hydroxylated m-HfO₂(-111) with terminal and bridging OH coverages of 2.3 and 2.3 nm⁻², Hf atom (in C6H18HfN3O3; bonded to 3 N and O, and to 2 O of the surface) of the adsorbed product of the step O-Hf(NMe2)3* + O3 → O-Hf(NMe2)2(NMeCH2-OOOH)* (earlier: Hf(NMe2)4 binds at O-H and loses NMe2 as HNMe2), coverage 0.76 per nm² | HSE06 ΔSCF on r2SCAN+rVV10 geometries (remark: its lab check passed, but had no case like this; the product may have lower forms; less sure for a transition metal in a compound) | Hf 4f7/2 BE shift from the substrate signal -0.69 eV
silanol-terminated SiO₂ (α-cristobalite, (101) face) with 4.9 single ≡Si–OH sites per nm², Hf atom (in Br2H2HfN; bonded to N and 2 Br, and to 2 O of the surface) of the adsorbed product of the step O-HfBr3* + NH3 → O-HfBr2(NH2)* + HBr (earlier: HfBr4 binds at O-H and loses Br as HBr), coverage 0.61 per nm² | HSE06 ΔSCF on r2SCAN+rVV10 geometries (remark: not checked against measurements; the product may have lower forms; less sure for a transition metal in a compound) | Hf 4f7/2 CLS relative to Hf coordinated to 4 Br in an isolated HfBr₄ molecule -0.98 eV
(0001) face of beta-Si₃N₄ bearing 6.0 NH₂ and 6.0 NH species per square nanometre, Hf atom (in C2H11AlHfN3; bonded to 3 N, and to 4 N of the surface) of the adsorbed product of the step Hf-N-H* + AlMe3 → Hf-N-AlMe2* + CH4 (earlier: HfCl4 binds at N-H and loses Cl as HCl, then NH3 replaces the grafted group's Cl with NH2, releasing HCl (three times)), coverage 0.67 per nm² | PBEsol ΔSCF on r2SCAN+rVV10 geometries (remark: not checked against measurements; the product may have lower forms; less sure for a transition metal in a compound) | Hf 4f7/2 CLS relative to Hf coordinated to 4 Cl in an isolated HfCl₄ molecule -5.11 eV